Relaxed structures from a DFT study of the etch step (*O)2SiCl2 + HCl(g) → (*O)SiCl3 + *OH (HCl breaking the Si-O back bond) on α-quartz SiO2(0001) with 9.7 geminal silanols per nm²

They can include metastable forms, forms that only their symmetry keeps from distorting, and reference structures, such as a clean host or a free molecule. Many lattices were held, and may come from another functional. Learned potentials proposed many of the starting structures, and made any amorphous part.

A slab (3 Cl, 27 H, 82 O and 35 Si atoms), relaxed in r2SCAN+rVV10 with the first 56 atoms held:
147
Lattice="12.8783 0 0 -6.4392 11.153 0 0 0 25" pbc="T T F"
O 4.898 0.035 6
H 0.004 0.703 6.009
O 0.299 1.628 6
H 8.283 2.296 6.009
O 8.578 3.221 6
H 3.683 3.89 6.009
O 3.978 4.815 6
H -0.916 5.483 6.009
O -0.621 6.408 6
H 7.363 7.076 6.009
O 7.658 8.001 6
H 2.764 8.669 6.009
O 3.058 9.595 6
H -1.836 10.263 6.009
H 6.634 0.006 6.192
H 2.035 1.599 6.192
H 10.314 3.192 6.192
H 5.714 4.786 6.192
H 1.115 6.379 6.192
H -3.484 7.972 6.192
H 4.794 9.565 6.192
O 7.541 0.274 6.441
O 2.942 1.867 6.441
O -1.658 3.46 6.441
O 6.621 5.053 6.441
O 2.022 6.647 6.441
O -2.578 8.24 6.441
O 5.701 9.833 6.441
Si 4.106 0.968 7.098
Si -0.493 2.562 7.098
Si 7.786 4.155 7.098
Si 3.187 5.748 7.098
Si -1.413 7.341 7.098
Si 6.866 8.935 7.098
Si 2.267 10.528 7.098
O 9.677 0.513 7.697
O 5.077 2.107 7.697
O 0.478 3.7 7.697
O 8.757 5.293 7.697
O 4.157 6.887 7.697
O -0.442 8.48 7.697
O -5.042 10.073 7.697
O -0.869 1.538 8.291
O 7.41 3.131 8.291
O 2.81 4.724 8.291
O -1.789 6.317 8.291
O 6.49 7.911 8.291
O 1.891 9.504 8.291
O -2.709 11.097 8.291
Si 10.744 0.739 8.89
Si 6.144 2.333 8.89
Si 1.545 3.926 8.89
Si -3.054 5.519 8.89
Si 5.225 7.113 8.89
Si 0.625 8.706 8.89
Si -3.974 10.299 8.89
O 6.586 0.901 9.484
O 2.037 2.511 9.485
O 10.313 4.106 9.49
O 5.716 5.694 9.472
O 1.086 7.276 9.465
O -3.507 8.886 9.509
O 4.799 10.471 9.468
O 10.067 1.569 10.091
O 5.47 3.166 10.098
O 0.872 4.758 10.102
O 9.137 6.366 10.093
O 4.543 7.945 10.095
O -0.07 9.525 10.097
O -4.648 11.137 10.097
Si 1.745 1.479 10.694
Si 10.032 3.063 10.695
Si 5.444 4.666 10.688
Si 0.829 6.259 10.692
Si -3.77 7.852 10.727
Si 4.502 9.447 10.683
Si -0.133 11.02 10.695
O 0.284 1.688 11.339
O 8.559 3.262 11.323
O 3.984 4.885 11.344
O 3.036 9.688 11.311
O 4.849 0.058 11.377
O -0.606 6.461 11.403
O 7.678 8.097 11.446
O 7.431 0.104 11.825
O 2.87 1.702 11.843
O -1.712 3.287 11.827
O 6.583 4.9 11.809
O 1.991 6.535 11.781
O -2.617 8.069 11.842
O 5.624 9.678 11.824
Si 3.286 5.846 12.439
Si 2.327 10.603 12.441
Si 4.162 1.003 12.495
Si -0.422 2.581 12.491
Si 7.879 4.193 12.459
Si -1.34 7.364 12.53
Si 6.895 9.003 12.538
O 9.774 0.611 12.919
O 5.248 2.058 13.031
O 0.67 3.648 13.02
O 8.991 5.247 12.956
O 4.364 6.926 12.957
O -0.304 8.472 13.083
O -4.973 10.159 13.087
O -0.857 1.66 13.744
O 7.439 3.326 13.747
O 2.82 5.017 13.742
O 1.934 9.714 13.728
O 3.687 0.16 13.815
O -1.794 6.5 13.814
O 6.454 8.166 13.843
Si 10.716 0.827 14.224
Si 6.213 2.428 14.286
Si 1.596 4.11 14.263
Si -2.943 5.444 14.271
Si 5.302 7.117 14.273
Si 0.722 8.82 14.288
Si -4.005 10.453 14.33
O -2.011 4.197 14.743
O 6.168 5.848 14.777
O 4.725 10.546 14.791
O 6.985 1.198 14.995
O 2.434 2.927 15.004
O 1.462 7.553 14.969
H 10.443 3.393 15.118
H 5.747 5.026 15.108
H 6.611 0.319 15.212
H -0.307 4.754 15.198
H 1.034 6.691 15.166
Cl -3.282 8.795 15.236
O 9.914 1.748 15.315
H 4.348 3.195 15.28
O 5.314 3.325 15.318
O 0.649 4.97 15.275
H 8.056 6.014 15.32
H 3.365 7.692 15.284
H 8.954 1.59 15.366
H 1.97 2.203 15.449
O -0.083 9.757 15.371
O 9.003 5.892 15.507
O 4.319 7.609 15.484
H -1 9.508 15.552
H 4.835 10.402 15.745
Cl 1.384 0.203 15.835
H 4.71 8.507 16.8
Cl 5.009 9.418 17.722

A slab (3 Cl, 27 H, 82 O and 35 Si atoms), relaxed in r2SCAN+rVV10 with the first 56 atoms held:
147
Lattice="12.8783 0 0 -6.4392 11.153 0 0 0 25" pbc="T T F"
O 4.898 0.035 6
H 0.004 0.703 6.009
O 0.299 1.628 6
H 8.283 2.296 6.009
O 8.578 3.221 6
H 3.683 3.89 6.009
O 3.978 4.815 6
H -0.916 5.483 6.009
O -0.621 6.408 6
H 7.363 7.076 6.009
O 7.658 8.001 6
H 2.764 8.669 6.009
O 3.058 9.595 6
H -1.836 10.263 6.009
H 6.634 0.006 6.192
H 2.035 1.599 6.192
H 10.314 3.192 6.192
H 5.714 4.786 6.192
H 1.115 6.379 6.192
H -3.484 7.972 6.192
H 4.794 9.565 6.192
O 7.541 0.274 6.441
O 2.942 1.867 6.441
O -1.658 3.46 6.441
O 6.621 5.053 6.441
O 2.022 6.647 6.441
O -2.578 8.24 6.441
O 5.701 9.833 6.441
Si 4.106 0.968 7.098
Si -0.493 2.562 7.098
Si 7.786 4.155 7.098
Si 3.187 5.748 7.098
Si -1.413 7.341 7.098
Si 6.866 8.935 7.098
Si 2.267 10.528 7.098
O 9.677 0.513 7.697
O 5.077 2.107 7.697
O 0.478 3.7 7.697
O 8.757 5.293 7.697
O 4.157 6.887 7.697
O -0.442 8.48 7.697
O -5.042 10.073 7.697
O -0.869 1.538 8.291
O 7.41 3.131 8.291
O 2.81 4.724 8.291
O -1.789 6.317 8.291
O 6.49 7.911 8.291
O 1.891 9.504 8.291
O -2.709 11.097 8.291
Si 10.744 0.739 8.89
Si 6.144 2.333 8.89
Si 1.545 3.926 8.89
Si -3.054 5.519 8.89
Si 5.225 7.113 8.89
Si 0.625 8.706 8.89
Si -3.974 10.299 8.89
O 6.595 0.904 9.489
O 2.026 2.508 9.487
O 10.307 4.109 9.503
O 5.707 5.691 9.47
O 1.084 7.276 9.464
O -3.493 8.885 9.493
O 4.797 10.471 9.47
O 10.064 1.569 10.091
O 5.471 3.165 10.098
O 0.868 4.758 10.1
O 9.137 6.37 10.09
O 4.55 7.946 10.096
O -0.069 9.528 10.095
O -4.646 11.133 10.1
Si 1.742 1.476 10.699
Si 10.031 3.06 10.706
Si 5.438 4.665 10.688
Si 0.826 6.259 10.691
Si -3.761 7.859 10.714
Si 4.503 9.447 10.683
Si -0.129 11.021 10.696
O 8.562 3.256 11.347
O 3.977 4.869 11.345
O 3.033 9.673 11.31
O 4.854 0.067 11.376
O 0.285 1.672 11.357
O -0.607 6.461 11.404
O 7.684 8.123 11.419
O 7.432 0.092 11.835
O 2.874 1.709 11.838
O -1.711 3.27 11.838
O 6.583 4.91 11.802
O 1.991 6.532 11.777
O -2.612 8.08 11.831
O 5.621 9.687 11.83
Si 3.284 5.839 12.436
Si 2.324 10.58 12.445
Si 4.17 1.017 12.491
Si -0.424 2.563 12.51
Si 7.876 4.208 12.463
Si -1.339 7.373 12.525
Si 6.915 9.023 12.52
O 9.788 0.56 12.944
O 4.373 6.913 12.932
O 5.253 2.079 13.018
O 0.668 3.631 13.034
O 8.984 5.271 12.951
O -0.298 8.48 13.072
O -4.96 10.18 13.076
O 2.807 5.028 13.747
O 1.947 9.691 13.742
O 3.699 0.178 13.813
O -0.863 1.646 13.767
O 7.415 3.379 13.767
O -1.803 6.521 13.813
O 6.478 8.175 13.816
Si 10.701 0.836 14.256
Si 6.187 2.472 14.291
Si 1.586 4.118 14.274
Si -2.953 5.467 14.27
Si 5.251 7.222 14.268
Si 0.708 8.82 14.296
Si -3.997 10.473 14.327
O -2.022 4.222 14.743
O 6 5.962 14.936
O 6.958 1.246 15.008
O 2.43 2.949 15.029
O 1.42 7.552 14.998
H 4.417 9.761 15.034
O 4.79 10.67 15.013
H 10.425 3.415 15.107
H 6.588 0.363 15.214
H -0.326 4.758 15.199
H 5.594 5.098 15.159
H 0.993 6.685 15.181
Cl -3.273 8.807 15.22
O 9.872 1.812 15.271
H 4.301 3.204 15.276
O 5.264 3.37 15.296
O 0.629 4.983 15.271
H 8.05 6.068 15.346
H 3.333 7.815 15.287
O 4.278 8.063 15.277
H 8.915 1.645 15.351
O -0.091 9.787 15.353
H 1.974 2.223 15.479
O 8.994 5.915 15.506
H -1.001 9.535 15.561
Cl 1.408 0.215 15.839
H 4.957 10.852 16.859
Cl 5.007 10.974 18.151

A slab (3 Cl, 27 H, 82 O and 35 Si atoms), relaxed in r2SCAN+rVV10 with the first 56 atoms held:
147
Lattice="12.8783 0 0 -6.4392 11.153 0 0 0 25" pbc="T T F"
O 4.898 0.035 6
H 0.004 0.703 6.009
O 0.299 1.628 6
H 8.283 2.296 6.009
O 8.578 3.221 6
H 3.683 3.89 6.009
O 3.978 4.815 6
H -0.916 5.483 6.009
O -0.621 6.408 6
H 7.363 7.076 6.009
O 7.658 8.001 6
H 2.764 8.669 6.009
O 3.058 9.595 6
H -1.836 10.263 6.009
H 6.634 0.006 6.192
H 2.035 1.599 6.192
H 10.314 3.192 6.192
H 5.714 4.786 6.192
H 1.115 6.379 6.192
H -3.484 7.972 6.192
H 4.794 9.565 6.192
O 7.541 0.274 6.441
O 2.942 1.867 6.441
O -1.658 3.46 6.441
O 6.621 5.053 6.441
O 2.022 6.647 6.441
O -2.578 8.24 6.441
O 5.701 9.833 6.441
Si 4.106 0.968 7.098
Si -0.493 2.562 7.098
Si 7.786 4.155 7.098
Si 3.187 5.748 7.098
Si -1.413 7.341 7.098
Si 6.866 8.935 7.098
Si 2.267 10.528 7.098
O 9.677 0.513 7.697
O 5.077 2.107 7.697
O 0.478 3.7 7.697
O 8.757 5.293 7.697
O 4.157 6.887 7.697
O -0.442 8.48 7.697
O -5.042 10.073 7.697
O -0.869 1.538 8.291
O 7.41 3.131 8.291
O 2.81 4.724 8.291
O -1.789 6.317 8.291
O 6.49 7.911 8.291
O 1.891 9.504 8.291
O -2.709 11.097 8.291
Si 10.744 0.739 8.89
Si 6.144 2.333 8.89
Si 1.545 3.926 8.89
Si -3.054 5.519 8.89
Si 5.225 7.113 8.89
Si 0.625 8.706 8.89
Si -3.974 10.299 8.89
O 6.591 0.904 9.492
O 2.034 2.509 9.485
O 10.306 4.106 9.495
O 5.712 5.694 9.473
O 1.083 7.275 9.463
O -3.49 8.888 9.501
O 4.798 10.471 9.468
O 10.063 1.57 10.091
O 5.47 3.168 10.097
O 0.866 4.756 10.099
O 9.142 6.37 10.093
O 4.544 7.946 10.094
O -0.071 9.526 10.095
O -4.649 11.134 10.097
Si 1.741 1.477 10.693
Si 10.029 3.063 10.702
Si 5.44 4.666 10.689
Si 0.819 6.256 10.687
Si -3.758 7.859 10.72
Si 4.504 9.447 10.682
Si -0.135 11.019 10.697
O 0.281 1.684 11.339
O 8.56 3.266 11.342
O 3.978 4.882 11.345
O 3.037 9.684 11.312
O 4.846 0.06 11.373
O -0.618 6.455 11.394
O 7.687 8.12 11.424
O 7.422 0.086 11.839
O 2.866 1.703 11.84
O -1.712 3.283 11.83
O 6.578 4.906 11.81
O 1.976 6.528 11.781
O -2.611 8.074 11.843
O 5.626 9.682 11.822
Si 3.275 5.844 12.435
Si 2.326 10.594 12.445
Si 4.162 1.007 12.49
Si -0.424 2.575 12.495
Si 7.872 4.202 12.47
Si -1.339 7.358 12.529
Si 6.91 9.016 12.526
O 9.768 0.596 12.937
O 4.34 6.941 12.939
O 5.248 2.068 13.015
O 0.67 3.645 13.016
O 8.972 5.265 12.974
O -0.286 8.456 13.079
O -4.967 10.169 13.089
O 2.815 5.024 13.746
O 1.957 9.695 13.741
O 3.695 0.167 13.812
O -0.852 1.657 13.751
O 7.418 3.351 13.762
O -1.793 6.493 13.811
O 6.477 8.146 13.809
Si 10.734 0.806 14.232
Si 6.192 2.442 14.286
Si 1.592 4.109 14.261
Si -2.947 5.446 14.28
Si 5.264 7.179 14.254
Si 0.729 8.807 14.291
Si -3.998 10.46 14.335
O -2.023 4.188 14.739
O 4.902 10.603 14.83
O 6.024 5.893 14.852
O 6.966 1.21 14.988
O 2.43 2.928 15.002
O 1.458 7.542 14.989
H 10.434 3.382 15.112
H 5.61 5.049 15.126
H 4.421 9.803 15.094
H 6.592 0.331 15.205
H -0.313 4.748 15.199
H 1.025 6.679 15.173
Cl -3.264 8.794 15.218
H 8.94 1.588 15.32
O 9.905 1.72 15.308
H 4.308 3.17 15.271
O 5.272 3.326 15.308
O 0.642 4.969 15.271
H 3.351 7.736 15.309
H 1.973 2.188 15.43
H 8.095 6.097 15.403
O 4.308 7.941 15.357
O -0.078 9.755 15.361
O 9.033 5.896 15.539
H -0.995 9.506 15.542
Cl 1.419 0.208 15.85
H 5.446 8.063 16.969
Cl 6.539 8.106 17.656

A slab (3 Cl, 27 H, 82 O and 35 Si atoms), relaxed in r2SCAN+rVV10 with the first 56 atoms held:
147
Lattice="12.8783 0 0 -6.4392 11.153 0 0 0 25" pbc="T T F"
O 4.898 0.035 6
H 0.004 0.703 6.009
O 0.299 1.628 6
H 8.283 2.296 6.009
O 8.578 3.221 6
H 3.683 3.89 6.009
O 3.978 4.815 6
H -0.916 5.483 6.009
O -0.621 6.408 6
H 7.363 7.076 6.009
O 7.658 8.001 6
H 2.764 8.669 6.009
O 3.058 9.595 6
H -1.836 10.263 6.009
H 6.634 0.006 6.192
H 2.035 1.599 6.192
H 10.314 3.192 6.192
H 5.714 4.786 6.192
H 1.115 6.379 6.192
H -3.484 7.972 6.192
H 4.794 9.565 6.192
O 7.541 0.274 6.441
O 2.942 1.867 6.441
O -1.658 3.46 6.441
O 6.621 5.053 6.441
O 2.022 6.647 6.441
O -2.578 8.24 6.441
O 5.701 9.833 6.441
Si 4.106 0.968 7.098
Si -0.493 2.562 7.098
Si 7.786 4.155 7.098
Si 3.187 5.748 7.098
Si -1.413 7.341 7.098
Si 6.866 8.935 7.098
Si 2.267 10.528 7.098
O 9.677 0.513 7.697
O 5.077 2.107 7.697
O 0.478 3.7 7.697
O 8.757 5.293 7.697
O 4.157 6.887 7.697
O -0.442 8.48 7.697
O -5.042 10.073 7.697
O -0.869 1.538 8.291
O 7.41 3.131 8.291
O 2.81 4.724 8.291
O -1.789 6.317 8.291
O 6.49 7.911 8.291
O 1.891 9.504 8.291
O -2.709 11.097 8.291
Si 10.744 0.739 8.89
Si 6.144 2.333 8.89
Si 1.545 3.926 8.89
Si -3.054 5.519 8.89
Si 5.225 7.113 8.89
Si 0.625 8.706 8.89
Si -3.974 10.299 8.89
O 6.592 0.904 9.492
O 2.031 2.51 9.488
O 10.309 4.106 9.495
O 5.707 5.691 9.469
O 1.085 7.278 9.469
O -3.494 8.887 9.501
O 4.801 10.47 9.463
O 10.065 1.568 10.092
O 5.47 3.165 10.098
O 0.867 4.76 10.1
O 9.139 6.367 10.091
O 4.545 7.944 10.094
O -0.073 9.528 10.094
O -4.645 11.135 10.099
Si 1.743 1.478 10.697
Si 10.031 3.061 10.7
Si 5.437 4.665 10.687
Si 0.827 6.259 10.695
Si -3.764 7.856 10.718
Si 4.502 9.448 10.677
Si -0.134 11.02 10.698
O 0.282 1.676 11.346
O 8.559 3.261 11.334
O 3.977 4.873 11.348
O 3.032 9.686 11.298
O 4.849 0.067 11.379
O -0.605 6.468 11.411
O 7.676 8.109 11.417
O 7.424 0.088 11.839
O 2.87 1.709 11.842
O -1.711 3.279 11.831
O 6.581 4.912 11.801
O 1.99 6.528 11.785
O -2.621 8.072 11.844
O 5.62 9.682 11.821
Si 3.283 5.837 12.445
Si 2.326 10.586 12.441
Si 4.166 1.016 12.496
Si -0.426 2.567 12.5
Si 7.876 4.208 12.454
Si -1.344 7.369 12.536
Si 6.903 9.01 12.517
O 9.771 0.581 12.94
O 8.984 5.269 12.946
O 5.249 2.072 13.033
O 0.67 3.634 13.023
O 4.365 6.912 12.952
O -0.316 8.484 13.095
O -4.959 10.162 13.063
O 1.958 9.675 13.725
O 3.687 0.172 13.814
O -0.861 1.654 13.756
O 7.423 3.373 13.756
O 2.81 5.016 13.752
O -1.801 6.504 13.819
O 6.477 8.164 13.817
Si 10.724 0.804 14.242
Si 6.203 2.463 14.292
Si 1.587 4.104 14.269
Si -2.957 5.451 14.268
Si 5.257 7.208 14.282
Si 0.72 8.815 14.297
Si -3.998 10.45 14.312
O -2.037 4.197 14.741
O 6.032 5.945 14.92
O 4.885 10.62 14.876
O 6.99 1.24 14.996
O 2.421 2.927 15.025
O 1.419 7.536 14.993
H 10.417 3.384 15.096
H 4.439 9.787 15.114
H 6.62 0.359 15.216
H -0.328 4.74 15.188
H 5.624 5.084 15.154
H 0.988 6.669 15.162
Cl -3.278 8.802 15.233
H 8.921 1.606 15.303
O 9.888 1.741 15.296
H 4.344 3.174 15.333
O 5.299 3.37 15.307
O 0.626 4.961 15.273
H 8.043 6.049 15.332
H 3.341 7.775 15.299
O 4.29 8.001 15.333
O -0.026 9.802 15.373
H 1.952 2.2 15.456
O 8.988 5.904 15.503
H -0.909 9.568 15.685
Cl 1.352 0.19 15.808
H 3.332 0.265 17.358
Cl 4.566 0.612 17.442

A slab (3 Cl, 27 H, 82 O and 35 Si atoms), relaxed in r2SCAN+rVV10 with the first 56 atoms held:
147
Lattice="12.8783 0 0 -6.4392 11.153 0 0 0 25" pbc="T T F"
O 4.898 0.035 6
H 0.004 0.703 6.009
O 0.299 1.628 6
H 8.283 2.296 6.009
O 8.578 3.221 6
H 3.683 3.89 6.009
O 3.978 4.815 6
H -0.916 5.483 6.009
O -0.621 6.408 6
H 7.363 7.076 6.009
O 7.658 8.001 6
H 2.764 8.669 6.009
O 3.058 9.595 6
H -1.836 10.263 6.009
H 6.634 0.006 6.192
H 2.035 1.599 6.192
H 10.314 3.192 6.192
H 5.714 4.786 6.192
H 1.115 6.379 6.192
H -3.484 7.972 6.192
H 4.794 9.565 6.192
O 7.541 0.274 6.441
O 2.942 1.867 6.441
O -1.658 3.46 6.441
O 6.621 5.053 6.441
O 2.022 6.647 6.441
O -2.578 8.24 6.441
O 5.701 9.833 6.441
Si 4.106 0.968 7.098
Si -0.493 2.562 7.098
Si 7.786 4.155 7.098
Si 3.187 5.748 7.098
Si -1.413 7.341 7.098
Si 6.866 8.935 7.098
Si 2.267 10.528 7.098
O 9.677 0.513 7.697
O 5.077 2.107 7.697
O 0.478 3.7 7.697
O 8.757 5.293 7.697
O 4.157 6.887 7.697
O -0.442 8.48 7.697
O -5.042 10.073 7.697
O -0.869 1.538 8.291
O 7.41 3.131 8.291
O 2.81 4.724 8.291
O -1.789 6.317 8.291
O 6.49 7.911 8.291
O 1.891 9.504 8.291
O -2.709 11.097 8.291
Si 10.744 0.739 8.89
Si 6.144 2.333 8.89
Si 1.545 3.926 8.89
Si -3.054 5.519 8.89
Si 5.225 7.113 8.89
Si 0.625 8.706 8.89
Si -3.974 10.299 8.89
O 4.805 10.464 9.442
O 6.574 0.904 9.501
O 2.039 2.532 9.537
O 10.311 4.099 9.48
O 5.706 5.689 9.463
O 1.095 7.289 9.482
O -3.511 8.879 9.498
O 10.066 1.565 10.096
O 5.471 3.168 10.099
O 0.847 4.778 10.085
O 9.158 6.351 10.103
O 4.533 7.94 10.088
O -0.075 9.533 10.096
O -4.637 11.151 10.085
Si 1.753 1.472 10.731
Si 10.037 3.064 10.693
Si 5.435 4.669 10.684
Si 0.819 6.268 10.702
Si -3.79 7.841 10.707
Si 4.496 9.449 10.657
Si -0.134 11.022 10.714
O 8.568 3.278 11.331
O 3.024 9.708 11.263
O 4.865 0.06 11.439
O 0.285 1.668 11.365
O 3.979 4.877 11.351
O -0.613 6.522 11.415
O 7.626 8.021 11.37
O 7.437 0.111 11.839
O -1.706 3.285 11.821
O 6.581 4.922 11.793
O 1.977 6.51 11.806
O -2.658 8.118 11.846
O 5.603 9.681 11.804
O 2.873 1.672 11.895
Si 7.888 4.239 12.44
Si 2.344 10.604 12.422
Si -0.424 2.576 12.5
Si 3.284 5.831 12.457
Si -1.356 7.434 12.532
Si 6.919 9.014 12.451
Si 4.179 1.01 12.556
H -3.977 9.882 12.797
O -4.896 10.175 12.831
O 9.795 0.586 12.935
O 8.988 5.311 12.926
O 0.667 3.66 13.001
O 4.361 6.913 12.96
O 5.238 2.105 13.07
O -0.329 8.552 13.097
O 1.984 9.675 13.694
O -0.874 1.706 13.782
O 7.439 3.414 13.751
O 2.822 4.991 13.76
O -1.822 6.589 13.823
O 6.481 8.225 13.787
O 3.765 0.126 13.874
Si 10.701 0.865 14.26
Si 6.223 2.513 14.298
Si 1.563 4.121 14.265
Si -2.986 5.543 14.263
Si 5.275 7.265 14.263
Si 0.749 8.829 14.28
O -2.076 4.297 14.772
O 6.062 6.016 14.922
O 7.022 1.292 14.996
O 1.42 7.525 14.951
O 4.823 10.719 14.995
O 2.329 2.931 15.073
H 10.376 3.462 15.081
H 0.981 6.657 15.11
H 4.429 9.837 15.125
H 6.665 0.417 15.247
O 9.845 1.854 15.247
H -0.364 4.793 15.154
O 0.594 5.006 15.238
H 5.659 5.154 15.155
H 8.882 1.692 15.276
O 5.336 3.439 15.317
H 7.986 6.15 15.284
H 3.357 7.816 15.276
O 4.3 8.061 15.307
Si -3.225 10.901 15.334
H 4.384 3.25 15.362
O 0.078 9.817 15.407
O 8.941 6.065 15.454
H 1.788 2.289 15.554
Cl -3.015 8.906 15.603
Cl 1.267 0.137 15.714
H -0.634 9.449 15.944
Cl 4.297 0.705 16.765

A slab (3 Cl, 27 H, 82 O and 35 Si atoms), relaxed in r2SCAN+rVV10 with the first 56 atoms held:
147
Lattice="12.8783 0 0 -6.4392 11.153 0 0 0 25" pbc="T T F"
O 4.898 0.035 6
H 0.004 0.703 6.009
O 0.299 1.628 6
H 8.283 2.296 6.009
O 8.578 3.221 6
H 3.683 3.89 6.009
O 3.978 4.815 6
H -0.916 5.483 6.009
O -0.621 6.408 6
H 7.363 7.076 6.009
O 7.658 8.001 6
H 2.764 8.669 6.009
O 3.058 9.595 6
H -1.836 10.263 6.009
H 6.634 0.006 6.192
H 2.035 1.599 6.192
H 10.314 3.192 6.192
H 5.714 4.786 6.192
H 1.115 6.379 6.192
H -3.484 7.972 6.192
H 4.794 9.565 6.192
O 7.541 0.274 6.441
O 2.942 1.867 6.441
O -1.658 3.46 6.441
O 6.621 5.053 6.441
O 2.022 6.647 6.441
O -2.578 8.24 6.441
O 5.701 9.833 6.441
Si 4.106 0.968 7.098
Si -0.493 2.562 7.098
Si 7.786 4.155 7.098
Si 3.187 5.748 7.098
Si -1.413 7.341 7.098
Si 6.866 8.935 7.098
Si 2.267 10.528 7.098
O 9.677 0.513 7.697
O 5.077 2.107 7.697
O 0.478 3.7 7.697
O 8.757 5.293 7.697
O 4.157 6.887 7.697
O -0.442 8.48 7.697
O -5.042 10.073 7.697
O -0.869 1.538 8.291
O 7.41 3.131 8.291
O 2.81 4.724 8.291
O -1.789 6.317 8.291
O 6.49 7.911 8.291
O 1.891 9.504 8.291
O -2.709 11.097 8.291
Si 10.744 0.739 8.89
Si 6.144 2.333 8.89
Si 1.545 3.926 8.89
Si -3.054 5.519 8.89
Si 5.225 7.113 8.89
Si 0.625 8.706 8.89
Si -3.974 10.299 8.89
O 4.807 10.466 9.449
O 6.579 0.904 9.496
O 2.053 2.522 9.509
O 10.314 4.102 9.482
O 5.708 5.691 9.466
O 1.088 7.284 9.479
O -3.514 8.883 9.501
O 10.067 1.568 10.093
O 5.472 3.169 10.097
O 0.863 4.767 10.097
O 9.141 6.352 10.093
O 4.513 7.936 10.076
O -0.075 9.534 10.094
O -4.616 11.142 10.121
Si 1.759 1.495 10.717
Si 10.039 3.065 10.695
Si 5.442 4.669 10.687
Si 0.832 6.264 10.706
Si -3.784 7.839 10.714
Si 4.478 9.44 10.654
Si -0.133 11.024 10.71
O 3.002 9.706 11.246
O 0.291 1.682 11.348
O 8.573 3.277 11.337
O 4.863 0.074 11.424
O 3.988 4.872 11.359
O -0.594 6.495 11.43
O 7.634 8.054 11.374
O 7.43 0.112 11.842
O -1.7 3.288 11.819
O 6.592 4.925 11.791
O 2 6.518 11.795
O -2.63 8.088 11.822
O 5.574 9.639 11.811
O 2.867 1.661 11.895
H -4.394 10.461 12.177
Si 7.896 4.243 12.445
Si 2.338 10.6 12.417
Si -0.42 2.578 12.499
Si 3.296 5.833 12.461
Si -1.344 7.42 12.533
Si 6.903 9.008 12.476
Si 4.199 1.027 12.551
O 9.799 0.58 12.92
O 8.997 5.315 12.925
O -4.932 10.165 12.918
O 5.257 2.139 13.031
O 0.677 3.65 13.006
O 4.378 6.909 12.967
O -0.315 8.539 13.091
O 1.989 9.672 13.691
O -0.869 1.691 13.767
O 7.447 3.424 13.76
O 2.823 4.997 13.761
O -1.809 6.579 13.828
O 6.488 8.223 13.816
O 3.788 0.176 13.876
Si 10.706 0.85 14.245
Si 6.226 2.515 14.285
Si 1.571 4.118 14.27
Si -2.974 5.533 14.264
Si 5.278 7.259 14.281
Si 0.755 8.822 14.278
O -2.065 4.279 14.759
O 6.065 6.006 14.933
O 1.433 7.519 14.947
O 7.018 1.278 14.96
O 4.832 10.699 14.967
O 2.348 2.932 15.073
H 10.385 3.449 15.075
H 0.99 6.655 15.113
H 4.422 9.831 15.127
H 6.651 0.413 15.23
O 9.85 1.834 15.237
H -0.358 4.785 15.158
O 0.6 4.999 15.242
H 5.66 5.146 15.166
H 8.887 1.676 15.261
O 5.334 3.422 15.314
H 8.002 6.137 15.296
H 3.352 7.801 15.285
O 4.296 8.047 15.321
Si -3.232 10.877 15.297
H 4.383 3.224 15.365
O 0.08 9.806 15.404
H 1.817 2.274 15.545
O 8.956 6.036 15.464
Cl -3.026 8.885 15.541
Cl 1.27 0.142 15.711
H -0.642 9.446 15.932
Cl 4.292 0.649 16.76
